Computed values

Calculations on AgCd2AlS4 (space group I-42m) with HSE06 hybrid DFT yield a volume of 23.4 Å³/atom.
With r2SCAN meta-GGA, we obtain for Ta6C3N (space group R3) a volume of 12.7 Å³/atom.